At the ωB97M-V//r2SCAN+rVV10 level, SiH2Cl2 adsorbed on Si(100)-(2×1) with one NH2 and one H per dimer, all NH2 on the same side of the row (coverage 0.85 per nm², reacted: split into SiNH4Cl (with NH2 from the surface, unbound) and Cl (on Si), 1 Si-Cl bond opened) (remark: not checked against measurements; other products may be lower) shows a reactive adsorption energy from the gas (negative if exothermic) of -0.79 eV.

At the HSE06-D3//r2SCAN+rVV10 level, H2S on the pristine bixbyite Y2O3 (111) surface (coverage 0.52 per nm², reacted: split into SH (on Y) and H (on O), 1 S-H bond opened) (remark: not checked against measurements; other products may be lower) shows a reactive adsorption energy from the gas (negative if exothermic) of -2.84 eV.

According to RPBE, HI on an otherwise clean Ru(0001) surface (coverage 0.99 per nm², reacted: split into I (on Ru) and H (on Ru), 1 I-H bond opened) (remark: the same calculation in r2SCAN+rVV10 missed its lab check; other products may be lower) has a reactive adsorption energy from the gas (negative if exothermic) of -2.50 eV.

According to rev-vdW-DF2//r2SCAN+rVV10, adsorbed NF3 on the hydroxylated (-111) surface of monoclinic ZrO2, with 4.5 bridging OH groups per nm² (coverage 0.75 per nm², reacted: split into NO (with O from the surface, unbound) and 3 × F (on Zr), 3 F-N bonds opened) (remark: not checked against measurements; other products may be lower) has a reactive adsorption energy from the gas (negative if exothermic) of -5.18 eV.

At the rev-vdW-DF2 level, clean Si-Co-Si trilayer-terminated CoSi2(111) with adsorbed BF3 (coverage 0.91 per nm², reacted: split into BF2 (on Co) and F (on Si), 1 B-F bond opened) (remark: not checked against measurements; other products may be lower) shows a reactive adsorption energy from the gas (negative if exothermic) of -0.33 eV.

At the rev-vdW-DF2//r2SCAN+rVV10 level, ZnEt2 adsorbed on Si0.5Ge0.5(100), with OH on each dimer's Si and H on its Ge, on alternate sides of the row (coverage 0.82 per nm², reacted: split into ZnC2H5 (on Ge and O) and C2H5 (on Si), 1 Zn-C bond opened) (remark: not checked against measurements; one random arrangement of the alloy; other products may be lower) shows a reactive adsorption energy from the gas (negative if exothermic) of -1.15 eV.

At the r2SCAN+rVV10 level, adsorption structure of ZrCl4 on dehydrated a-SiO2 bearing 1.4 free OH nm⁻² and strained, surface-exposed silicon atoms (coverage 0.69 per nm², reacted: split into ZrCl3 (on O) and Cl (on Si), 1 Zr-Cl bond opened) (remark: this method missed its lab check; one small patch, and a learned potential made the glass; the surface is metastable, as it has a lower form; other products may be lower) shows a reactive adsorption energy from the gas (negative if exothermic) of -2.93 eV.

According to RPBE-D3//r2SCAN+rVV10, ClF3 adsorbed on an amorphous Si3N4 surface carrying 4.3 NH2 and 4.3 NH groups per nm² (coverage 0.86 per nm², reacted: split into FCl (unbound) and 2 × F (on Si), 2 Cl-F bonds opened) (remark: not checked against measurements; one small patch, and a learned potential made the glass; the surface is metastable, as it has a lower form; other products may be lower) has a reactive adsorption energy from the gas (negative if exothermic) of -4.10 eV.